DFT results

Within HSE06, Pb₅Sn₂Se₂Te₅ (R3m) (pressure: 3 GPa) is found to have a calculated band gap Eg of 0.6 eV.

Mn₂CoGe (P4/mmm) (biaxially strained by +3% in the (001) plane, cell otherwise fixed) was studied in HSE12 (remark: doubtful: it relaxed to a cell whose proportions differ from the given one's by over 8%), where its calculated band gap Eg equals 0.0 eV.

GaAl₄As₅ (I-4m2) (uniaxial strain ε = -1% along [110]) was studied in B3PW91, where its calculated band gap Eg equals 2.4 eV.

CdN₃ (P2₁/c) (pressure: 12 GPa) was studied in SG4, where its calculated band gap Eg equals 0.5 eV.

Within HSE06, Cu₂HgSnSTe₃ (Cm) (uniaxial strain ε = +2% along [010]) (remark: doubtful) is found to have a calculated band gap Eg of 0.4 eV.

M-carbon (C) (C2/m) was studied in r2SCAN, where its calculated band gap Eg equals 3.7 eV. As measured, C (phase not stated) has a band gap of 5.2 eV.

Within HSE06, MgZn7Te8 (I-42m) is found to have a calculated band gap Eg of 2.3 eV.

C₁₆H₁₁BrO (P2₁/c) (pressure: 2 GPa) was studied in DD-r²SCANH, where its calculated band gap Eg equals 3.4 eV.